Calculated properties

Compound  Space group  System  Functional  Result
powellite (calcium molybdate)  -  (001) surface plane, 5.7 Å film  PBEsol  electron affinity (EA) 3.73 eV
ScHfIrCo(110)  F-43m  6.7 Å film  PBEsol  density of states N(E) averaged over approximately EF ± 0.2 eV 0.671 states/eV per atom; electron spin polarization in an energy window around EF 1.65 %; largest on-site spin moment 0.366 Bohr magnetons
Ga2AlN3  C222_1  -  PBEsol  cell volume per atom 11.1 Å^3/atom
MgLaY  I4mm  Ca dopant on a Mg site, 1 in 9  PBEsol  substitution energy 0.43 eV